Calculated properties

compound & case & theory & remark & lower limit of log10 of the uptake rate on Cu(111) over that on HfO2 (150 °C) & lower limit of log10 of the uptake rate on Cu(111) over that on HfO2 (250 °C) & upper limit of log10 of the uptake rate on Cu(111) over that on HfO2 (150 °C) & upper limit of log10 of the uptake rate on Cu(111) over that on HfO2 (250 °C) \\
\hline
clean Cu(111) surface versus an a-HfO₂ surface with 6.7 OH groups per nm² & initial uptake of methoxo(methyl)bis(methylcyclopentadienyl)hafnium after the inhibitor butanethiol (100 Pa; a full layer wherever it stays), P_prec = 10 Pa & transition-state theory on r²SCAN+rVV10 (no better than guessing on published processes) & this method missed its lab check on sticking probabilities; first steps on ideal surfaces, not a film's selectivity; one patch of a glass that a learned potential made; the limits are for a further step that takes 1 s or no time; this approach missed its lab check on selectivity; uptake on Cu(111) is rough; uptake on HfO2 is rough & -30.8 & -26.9 & -13.6 & -10.8 \\